DFT results

Calculations on the first intermediate in the aqueous cleavage of the Ge-Ge bond of GeH(OH)2-GeH3 (a cluster model of germanium) by water (helped by NH3) (3 further explicit waters, etchant at 1 mol/L, associative path; at this point: adduct) with ωB97M-V/SMD//B3LYP-D4 yield a Wiberg index of the scissile Ge–Ge bond to the leaving group of 0.92, a net atomic charge of the germanium centre from intrinsic atomic orbitals of 1.04 e and a partial charge on the leaving germanium from intrinsic atomic orbital analysis of 0.21 e. With ωB97M-V/SMD//B3LYP-D4, we obtain for the first intermediate in the aqueous oxidation of the Ge-Ge bond of Ge(OH)3-GeH3 (a cluster model of germanium) by peracetic acid with HF (3 further explicit waters, etchant at 1 mol/L, its parts already together, multistep oxidation; at this point: adduct) a Wiberg index of the scissile Ge–Ge bond to the leaving group of 0.91, a net atomic charge of the germanium centre from intrinsic atomic orbitals of 1.36 e, a partial charge on the leaving germanium from intrinsic atomic orbital analysis of 0.28 e and a bond order (Wiberg) of the new Ge–F linkage of 0.47.